First-principles data

Zr₃Ti₂Zn in P4/mmm, (110) slab, film thickness 4.3 Å; EV93; work function: 3.4 eV
Ba₂LaAg₆, (10-10)-oriented film, ~7 Å slab cut parallel to {11-20} of the hexagonal parent structure, with Cd occupying the outermost Ag sites; PBEsol (remark: doubtful); density of states within about 0.2 eV of the Fermi level: 0.945 states/eV per atom
Hf₂Te, (100)-oriented film, around 8 Å in thickness; HISS (remark: doubtful: this k-mesh is coarse for a metal); work function: 4.0 eV
NbTi3O8 in C2/m, Hf substituting for Ti (site 1 of 2), 1 in 12; HSE12 (remark: doubtful: the cells may differ in a second way, such as a distortion that only some of them made, so their differences needn't come from the stated change); density of states within about 0.4 eV of the Fermi level: 0.228 states/eV per atom